Simulation summary

- rock-salt InP [Fm-3m], -0.5% biaxial strain in the (001) plane: LDA DOS within ~0.2 eV of EF 0.547 states/eV per atom, mean Fermi velocity ⟨vF⟩ 7.515 10⁵ m/s
- C4H12Br4FeP [F-43m], +2% biaxial strain in the (001) plane, other dimensions held: r2SCAN+D3(BJ) (remark: without LO-TO splitting) top zone-centre optical mode 3135 1/cm
- tetragonal yttrium niobium vanadium oxide Y₂NbVO₈ [I-4m2, tetragonal]: HSE06 length of lattice vector a 7.178 Å, c 6.461 Å, density ρ 4.485 g/cc, nearest-neighbor distance averaged over all atoms 1.854 Å
- orthorhombic lead tin sulfide PbSnS₂ [Amm2, orthorhombic], +1% biaxial strain parallel to (001): r2SCAN+rVV10 volume per atom 25.1 Å^3/atom